Computed values

MnFeCo2 (P4/mmm), Zn substituting for Fe, 1 in 8 by PBEsol+DMFT -> largest lasting magnetic moment of any d shell in the paramagnetic regime 3.344 μ_B, largest instantaneous d-shell magnetic moment 3.546 μ_B
tetragonal FeNi7 (I4/mmm, No. 139), point defect H_i^{0}, 32-atom cell by PBEsol+DMFT -> largest lasting magnetic moment of any d shell in the paramagnetic regime 2.489 μ_B, largest instantaneous d-shell magnetic moment 2.728 μ_B
orthorhombic Ni2O5P (Fddd, No. 70), point defect S_P, 1 in 4 by PBEsol+DMFT -> largest lasting magnetic moment of any d shell in the paramagnetic regime 1.601 μ_B, largest instantaneous d-shell magnetic moment 1.754 μ_B
monoclinic La3MnRu5Sb6 (P2, No. 3), far pair by PBEsol+DMFT -> largest lasting magnetic moment of any d shell in the paramagnetic regime 3.406 μ_B, largest instantaneous d-shell magnetic moment 3.575 μ_B